PBEsol ΔSCF on r2SCAN+rVV10 geometries predicts that a C atom (bonded to 3 H and C) of intact adsorbed BuNH2 on hydroxylated monoclinic ZrO2(-111), with 4.5 bridging OH per nm² (coverage 0.75 per nm²) (remark: not checked against measurements; a bond of the surface opens) has a core-level C 1s binding-energy shift (relative to C bonded to 3 H and C in gaseous BuNH2) of -1.14 eV.

harmonic transition-state theory on r2SCAN+rVV10//rev-vdW-DF2 predicts that the Langmuir–Hinshelwood reaction between MoNBr<sub>2</sub>* and H* giving MoNBr* and HBr* on Mo/N-terminated beta-Mo<sub>2</sub>N(001) (remark: the same calculation in rev-vdW-DF2 missed its lab check on barriers; no saddle, and the path may rise further) has a log10 of the forward rate constant in s⁻¹ (200 °C, per site at unit coverages) of -13.7, a log10 of the forward rate constant in s⁻¹ (300 °C, per site at unit coverages) of -8.9, a log10 of the forward rate constant in s⁻¹ (400 °C, per site at unit coverages) of -5.5 and a log10 of the backward rate constant in s⁻¹ (300 °C, per site at unit coverages) of 7.0.

r²SCAN gives an O atom (bonded to 2 In and 1 Ga; 3.08 Å from the defect) at an O vacancy (charge +2; the missing O was bonded to 2 In and 2 Ga; nearest metals Ga at 2.3 Å, In at 2.4 Å, Ga at 2.4 Å, In at 2.4 Å and Ga at 3.3 Å) in amorphous indium-gallium oxide (1:2 In:Ga) (remark: not checked against measurements; a learned potential made the glass; without the cell's charged background, about 0.2 eV higher per unit of positive charge; with the core hole its sign may differ) an initial-state O 1s binding-energy shift (relative to its element's mean in the defect-free film) of -0.54 eV and an initial-state O 1s binding-energy shift (relative to the same atom without the defect) of 0.07 eV.

HSE06 predicts that interstitial Fe in HfZrO4 (P21) (an ordered alloy) (remark: a lower state may be missing; this method missed its lab check) has a lowest stable charge of -2 e.

rev-vdW-DF2 gives chd(ads) → cyclo[CH<sub>2</sub>CHCHCHCHCH](ads) + H(ads) on PF<sub>3</sub>-precovered Mo(110) (3.6 PF<sub>3</sub> per nm²) (1.12 nm² cell, chd: 1,3-cyclohexadiene) a C-H distance in the transition state (breaking bond) of 1.48 Å, a magnitude of the transition state's imaginary frequency (rigid slab) of 813 cm-1, a net Bader charge on the adsorbate in the transition state of -0.74 e and a zero-point correction to the forward barrier of -0.11 eV.

harmonic transition-state theory on r2SCAN+rVV10//rev-vdW-DF2 gives the reaction SiH3Cl* → SiH3* + Cl* on Si-terminated NiSi2(111) precovered with 15.6 Si per nm² (1.15 nm² cell) (remark: the same calculation in rev-vdW-DF2 missed its lab check on clean surfaces' barriers) a log10 of the forward rate constant in s⁻¹ (200 °C) of 3.9, a log10 of the forward rate constant in s⁻¹ (300 °C) of 5.4, a log10 of the forward rate constant in s⁻¹ (400 °C) of 6.3 and a log10 of the reaction probability per collision from the gas (300 °C) of -7.3.

binary-encounter-Bethe (BEB) theory on G0W0 levels//ωB97X-D3(BJ) gives gaseous SiF3(NH2) (name: aminotrifluorosilane) (remark: not checked against measurements) a total electron-impact ionization cross section at 12 eV of 0.0296 Å², a total electron-impact ionization cross section at 15 eV of 0.260 Å², a total electron-impact ionization cross section at 20 eV of 1.30 Å², a total electron-impact ionization cross section at 30 eV of 3.84 Å², a total electron-impact ionization cross section at 50 eV of 6.57 Å² and a total electron-impact ionization cross section at 70 eV of 7.65 Å².

PBE0-D3(BJ)/SMD//B3LYP-D4 predicts that the aqueous reaction of the HF<sub>2</sub>⁻ ion with WO<sub>2</sub>(OH)-NHWO<sub>2</sub>OH (a model cluster for the oxidised surface of tungsten nitride) that breaks the W–N bond (pathway other than the lowest located, new ligand first coordinates at the metal center, 3 additional waters treated explicitly, 1 molar etchant) (remark: this method missed its lab check; the metal has fewer neighbors than in many solids, so may react far more easily than its film; the metal may hold too few waters; ωB97M-V's barriers on metals are below measured ones; forms with a further bridge, which can be much lower, were left out) has a Gibbs energy barrier at 25 °C (largest rise from the reactants or any minimum reached first) of 26.5 kJ/mol.

r²SCAN gives Ga_Si near the interface of the SiO<sub>2</sub>-capped polar faces of GaN (5.9 Å deep in a-SiO<sub>2</sub> on Ga-face GaN (0001), interface 1, 4 O neighbours) (remark: one site in one model; shallow levels aren't counted) a stable charge with the Fermi level at the VBM of GaN of 0.00 e and a stable charge with the Fermi level at the CBM of GaN of -1 e.

r2SCAN on r2SCAN+rVV10 geometries gives a surface Pd atom (bonded to H and 9 Pd, and to Cl of the adsorbate; 0.1 Å above the adsorbate-free surface's top heavy atom) beside reacted HCl (split into Cl (on Pd) and H (on Pd)) on adsorbate-free Pd (111) facet (coverage = 0.95/nm2) (remark: other products may be lower) a Bader charge of Pd (ground state) of 0.12 e and a Bader charge of Pd (with the core hole, counting its charge) of 0.29 e.

r2SCAN on r2SCAN+rVV10 geometries gives a freestanding ZrO<sub>2</sub> membrane with (001) faces and 6 cation layers, derived from the polar oIII polymorph (Pca2_1) (c as the polar axis, (1×2) cell, adsorbates: 2 OH⁻ (positive face) and 2 H⁺ (negative face), defects per 53 Å² cell: 2 Ga_Zr and 1 V_O, dopant site: outermost cation layer at the negative polar face) (remark: not checked against measurements) a solution energy (taking up β-Ga2O3 and giving off monoclinic ZrO2) of 0.024 eV per Ga.

r²SCAN gives defect complex of an oxygen vacancy and an added hydrogen atom near the a-Al<sub>2</sub>O<sub>3</sub>/a-SiO<sub>2</sub> heterointerface (2.6 Å into the a-Al<sub>2</sub>O<sub>3</sub> from interface 1) (remark: one site in one model; shallow levels aren't counted; the passivant doesn't stay bonded at the defect; includes a wider rearrangement of the stack; its depth differs with its charge) a stable charge with the Fermi level at the VBM of amorphous Al2O3 of 3 e and a stable charge with the Fermi level at the CBM of amorphous Al2O3 of -1 e.

rev-vdW-DF2 on r2SCAN+rVV10 geometries predicts that one N atom on a free-standing trigonal-prismatic (1H) MoS<sub>2</sub> monolayer with one upper-plane S atom exchanged for O (remark: r2SCAN+rVV10 missed the one such barrier measured; partly strain, at r2SCAN+rVV10's lattice constant) has an energy relative to the free atom (at the transition state for passing through) of -0.06 eV, an energy relative to ½ N2 (at the transition state for passing through) of 5.05 eV and an energy relative to an adatom on the pristine sheet (at the transition state for passing through) of 1.38 eV.

BEEF-vdW on rescaled rev-vdW-DF2 geometries gives one niobium atom incorporated on the molybdenum sublattice of tetragonal MoSi<sub>2</sub> at 5.0 Å below the silicon-terminated (112) face (remark: the same calculation in rev-vdW-DF2 missed its lab check on pure metals) a substitution energy (Nb taken from solid Nb, Mo returned to solid Mo) of 0.30 eV.

r2SCAN+rVV10 on rev-vdW-DF2 geometries gives an ordered monolayer of the carboxylic acid C7HF5O2 (R-COOH → RCOO* + ½ H2, R = pentafluorophenyl) on uncoated TiN(100) substrate (3.74 molecules per square nanometre, with 2 in the computational cell) (remark: not checked against measurements) a reaction energy per molecule (from the uncoated surface and the gas, negative if favourable) of -3.08 eV and a work function of the uncoated surface of 2.80 eV.

r2SCAN ΔSCF on r2SCAN+rVV10 geometries gives a C atom (in C6H20N4Ta; bonded to 3 H and N; one of 6 alike) of the adsorbed product of the step O-Ta(NMe2)4* + NH3 → O-Ta(NH2)(NMe2)3* + HNMe2 (earlier: Ta(NMe2)5 binds at O-H and loses NMe2 as HNMe2) on hydroxylated α-cristobalite SiO<sub>2</sub>(101) (single silanols, 4.9 OH/nm²) (coverage = 0.61/nm2) (remark: its lab check passed, but had no case like this; the product may have lower forms) a core-level C 1s binding energy (from the vacuum level of the adsorbate-free surface, calibrated to one measured line) of 291.40 eV.

HSE06 at r2SCAN's lattice predicts that V<sub>B</sub>–H<sub>i</sub> in c-boron monoarsenide (charge state 0, C_3v symmetry) has a bond length H-As (at the defect, 64-site cell, one k-point) of 1.510 Å.

LAK with a full core hole on r2SCAN geometries gives an O atom (neighbours Ga at 1.87 Å (which has 4 O), Zn at 1.95 Å (4 O), Zn at 2.01 Å (5 O), Zn at 2.43 Å (5 O)) in amorphous InGaZnO4 (cooled at 270 K/ps) (defect-free, quenched sample 6, 1 eV broadening, energy scale calibrated to ZnO's measured peak) (remark: not checked against measurements; a learned potential made the glass) a peak cross-section of the O K-edge absorption (1st of 2 peaks) of 1.24 Mb and a peak cross-section of the O K-edge absorption (2nd of 2 peaks) of 0.42 Mb.

RPBE on rescaled rev-vdW-DF2 geometries gives Cl migration toward the interior of RuAl at its Al/Ru-terminated (110) facet (Cl coverage 1.3 nm⁻², inward, lowest-energy surface site → lowest-energy site at 2.15–4.3 Å depth) (remark: not checked against measurements; the saddle leads to a state with a displaced host atom) an overall barrier (without zero-point energy) of 6.77 eV.

finite-field PBEsol predicts that those unreacted O-H bonds that were held in place (3 per cell) around the step O-H* + SiMe3(NMe2) → O-SiMe3* + HNMe2 on Si(100)-(2×1) surface made up of H–Si–Si–OH dimers with all OH groups on one side of the row (in-plane cell area of 1.2 nm²) (remark: not checked against measurements; the product may have lower forms; each bond is taken as a local mode) has a summed infrared intensity of their stretches (after the step, field normal to the surface) of 47 km/mol.

HSE06 (partly with r2SCAN force constants) + T-matrix and Boltzmann transport predicts that Ni<sub>i</sub> in alpha-aluminium oxide (N<sub>defect</sub> = 1E+20 cm-3, zero defect charge) (remark: the same calculation in r2SCAN missed its lab check) has a mean phonon-defect scattering rate (2 THz) of 100 ns⁻¹, a mean phonon-defect scattering rate (3 THz) of 25 ns⁻¹, a mean phonon-defect scattering rate (4 THz) of 130 ns⁻¹, a mean phonon-defect scattering rate (6 THz) of 140 ns⁻¹, a mean phonon-defect scattering rate (8 THz) of 140 ns⁻¹ and a mean phonon-defect scattering rate (12 THz) of 170 ns⁻¹.

r2SCAN+rVV10 gives (0001)-oriented wurtzite Al<sub>0.67</sub>Sc<sub>0.33</sub>N between shorted (110)-oriented molybdenum electrodes (8 cation planes thick, ordered alloy with zigzag chains of the rarer cation, bcc Mo strained to fit the film, abrupt single-domain model, polarized from bottom to top, with one N vacancy in the layer of cation plane 7 from the bottom, one per 83 Å², neutral cell, planes counted from the interface that the polarization points away from) (remark: not checked against measurements) a mean cation Bader charge in cation plane 1 of 2.18 e, a mean cation Bader charge in cation plane 2 of 2.23 e, a mean cation Bader charge in cation plane 3 of 2.23 e, a mean cation Bader charge in cation plane 4 of 2.23 e, a mean cation Bader charge in cation plane 5 of 2.23 e and a mean cation Bader charge in cation plane 6 of 2.22 e.

HSE06 on r2SCAN geometries predicts that a Zn atom (bonded to 4 O at 1.90 to 2.01 Å) in amorphous indium-zinc oxide (1:2 In:Zn) (pristine, quenched model 3) (remark: such values missed their lab check; a learned potential made the glass) has a quadrupole coupling C_Q of ⁶⁷Zn of -17.3 MHz.

optB88-vdW on rev-vdW-DF2 geometries gives an ordered monolayer of the alkyne C10H18 (R-C≡CH → RCC* + ½ H2, R = octyl) on bare Al(111) (3.63 molecules per nm², 1 per cell) (remark: this kind of calculation missed its lab check; such changes were mostly too negative; noisy by about 0.05 eV; a thicker slab binds a little more weakly) a change in work function on coating of -1.19 eV.

a collision-limit estimate on ωB97M-V//PBE0-D3(BJ) gives the gas-phase reaction AlH2Me → AlH2 + Me (remark: not checked against measurements) a log10 of an upper bound on the high-pressure rate constant in s⁻¹ (200 °C) of -21.8, a log10 of an upper bound on the high-pressure rate constant in s⁻¹ (300 °C) of -14.9 and a log10 of an upper bound on the high-pressure rate constant in s⁻¹ (400 °C) of -10.1.

LAK on r2SCAN geometries predicts that a Zn atom (bonded to 4 O; 3.29 Å from the defect) at two interstitial H from a split H2 (charge 0; as one H on metal and a hydroxyl; the metals nearest to either H are Zn at 1.6 Å, In at 2.7 Å, In at 2.8 Å, Zn at 2.8 Å and In at 3.1 Å) in amorphous oxide with a metal composition of In:Ga:Zn = 2:1:2 (remark: such values missed their lab check; a learned potential made the glass) has a quadrupole coupling C_Q of ⁶⁷Zn of -19.1 MHz.

ωB97M-V/SMD//B3LYP-D4 predicts that hydrolytic cleavage of the gallium–oxygen bond of the Ga<sub>2</sub>O<sub>3</sub> model compound GaCl<sub>2</sub>(H<sub>2</sub>O)-OGa(OH)<sub>2</sub>(H<sub>2</sub>O) by H<sub>3</sub>O⁺ in aqueous acid (microsolvated by 3 additional H2O, c(etchant) = 1 mol/L, bond hydrolysis) (remark: this method missed its lab check; the metal has fewer neighbors than in many solids, so may react far more easily than its film; the metal may hold too few waters; ωB97M-V's barriers on metals are below measured ones; forms with a further bridge, which can be much lower, were left out) has a Gibbs energy barrier at 25 °C (largest rise from the reactants or any minimum reached first) of 27.3 kJ/mol and a log10 of the Eyring rate per bond in s⁻¹ (25 °C, 1 mol/L of etchant) of 8.0.

r2SCAN+rVV10 predicts that the band of the C-C stretch of CH3 bonded to C (mixed with the antisymmetric Si-N stretch of NH bonded to two Si; the higher in wavenumber of 2 such; one mode per cell) at the reacting site after the step Ru(dmbd)(CO)3 → Ru(dmbd)(CO)2* + CO (dmbd = 2,3-dimethylbutadiene) on (0001) surface of β-Si<sub>3</sub>N<sub>4</sub> bearing 6.0 NH<sub>2</sub> and 6.0 NH per square nanometer (in-plane cell area of 1.5 nm²) (remark: such values missed their lab check in r2SCAN+rVV10; the product may have lower forms) has a harmonic wavenumber of 925 cm-1.

HSE06 on r2SCAN geometries predicts that a Ga atom (bonded to 4 O at 1.81 to 1.88 Å) in amorphous gallium-zinc oxide (5:1 Ga:Zn) (pristine, quenched model 8) (remark: such values missed their lab check; a learned potential made the glass; the sign means little, as η is near 1) has a quadrupole coupling C_Q of ⁷¹Ga of 10.3 MHz.

HSE06 gives Nb<sub>Hf</sub>–Sc<sub>Hf</sub> in monoclinic hafnium dioxide (P2<sub>1</sub>/c, No. 14) (charge +1, spin 1/2, about C1 symmetry, nucleus: O with 3 Hf at 2.03 to 2.16 Å, 2.83 Å from the atom with the most spin) a principal ¹⁷O hyperfine value (smallest in size) of 0.54 MHz, a principal ¹⁷O hyperfine value (middle in size) of 0.92 MHz, a principal ¹⁷O hyperfine value (largest in size) of -19.8 MHz and a core-polarization part of the isotropic ¹⁷O hyperfine coupling of 5.70 MHz.

ωB97M-V/SMD//B3LYP-D4 predicts that the transition state in the aqueous cleavage of the Si-H bond of Si-H at a corner of a ten-atom cage cut from silicon and capped with H, as on a (111) face (a cluster model of silicon) by HF with H3O⁺ (3 further explicit waters, etchant at 1 mol/L, its parts already together, direct path with no adduct; at this point: Si-F forms, Si-H breaks and H transfer) has a Si-H Wiberg bond order (bond to the leaving group) of 0.43, an intrinsic atomic orbital charge on the central Si of 0.51 e, an intrinsic atomic orbital charge on the leaving H of -0.26 e and a Si-F Wiberg bond order (forming bond) of 0.45.

HSE06+D3(BJ)//r2SCAN+rVV10 predicts that a single Nb adatom on monolayer MoTe2 (remark: the same calculation in r2SCAN+rVV10 missed its lab check on metal adatoms; the adatom is metastable, as it's lower once it enters or rearranges the surface) has an adsorption energy from the free atom (negative if bound) of -2.478 eV.